First-principles data

formula	symmetry	case	functional	remark	result
hydroxylated α-cristobalite SiO2(101) (single silanols, 4.9 OH/nm²)	-	C atom (in C10H10LaO3; bonded to H and 2 C; C-C 1.38 to 1.49 Å) of the adsorbed product of the step O-La(C5H5)2* + O3 → O-La(C5H5)(C5H5O3)* (earlier: LaCp3 binds at O-H and loses Cp as CpH), at a coverage of 0.61/nm²	r2SCAN on r2SCAN+rVV10 geometries	the product may have lower forms; less sure, as electrons probably drifted into a level that the hole pulls down	Bader charge of C (with the core hole, counting its charge) -1.25 e; adsorbate's gain of Bader electrons with the core hole (which overstates the charge transfer) 0.14
4H-silicon carbide	-	complex of a native C interstitial and substitutional vanadium on the Si site, 4H polytype, charge -1, on the Si site with 4 C at 1.88 to 1.89 Å and the C site with 4 Si at 1.89 Å, atom: C with 3 Si at 1.81 to 1.83 Å and 1 V at 2.01 Å, 2.0 Å from the defect	DFT (r2SCAN)	-	Bader charge of C (ground state) -2.56 e; change in the Bader charge of C (from the perfect crystal) 0.17 e
hexagonal titanium diboride	P6/mmm	diffusion of interstitial C, highest-energy transition state of (001) in-plane migration, C with 2 B and 3 Ti neighbors	DFT (r2SCAN)	-	Bader charge of C -1.82 e; Bader volume of C 8.9 Å³
unpassivated germanium (100) in the p(2×2) tilted-dimer structure	-	C atom (bonded to 3 H and N; one of 8 alike) of intact adsorbed Hf(NMe2)4, at a coverage of 0.78/nm²	r2SCAN on r2SCAN+rVV10 geometries	-	Bader charge of C (ground state) 0.37 e; Bader charge of C (with the core hole, counting its charge) -0.77 e; adsorbate's gain of Bader electrons with the core hole (which overstates the charge transfer) 0.27; range of the initial-state C 1s shifts over the like atoms (highest less lowest) 0.25 eV